First-principles data

Compound & Symmetry & System & Method & Work function Φ [eV] \\
\hline
Nb8Tc(631) & I4/mmm, no. 139 & - & r²SCAN & 3.75 \\
In4LaNi(110) & Cmcm, no. 63 & spin-restricted & r²SCAN+rVV10 & 3.66 \\
MnNi5(131) & Cmmm, no. 65 & - & r²SCAN & 4.77 \\
Zr3Ag4 & I4/mmm & (107) surface & r²SCAN & 3.96 \\
Hf3P(001) & P4_2/n, no. 86 & - & r²SCAN & 3.92 \\
CuMn2Pd6(110) & P4_2/mnm, no. 136 & - & r²SCAN+rVV10 & 4.81 \\
Ba2PdSn6(10-10) & P-3m1, no. 164 & - & r²SCAN & 2.94 \\
CrCuS4Sn(011) & Imma, no. 74 & - & r²SCAN & 5.27 \\
GdAu & Cmcm & (110) surface & r²SCAN & 3.78 \\
Ag3Pd4(110) & Immm, no. 71 & - & r²SCAN & 4.94 \\
ordered TiIn0.8Al0.2(111) & P4/mmm, no. 123 & - & r²SCAN & 3.99 \\
CsCl-type LaAg & Pm-3m & (321) surface & r²SCAN & 2.79 \\